Calculated properties

With r2SCAN+D3(BJ), we obtain for Y₂GeBr₂ [P-3m1] a direction-averaged hole mass mh (harmonic mean) of 0.568 mₑ.
With DFT (r2SCAN), we obtain for InCuAg₂S₄ [I-42m] (biaxial ε∥ = +1.6%, (001) plane) an εzz (z normal to the (001) plane) of -2.311 %.